an O vacancy near the interface of monoclinic HfO2(001) on amorphous SiO2, 0.2 Å into the monoclinic HfO2 from interface 1 | HISS (remark: one site in one model; a metastable level in HSE06; the same calculation in HSE06 missed its lab check) | transition level above valence band of monoclinic HfO2 (+1/0) 3.30 eV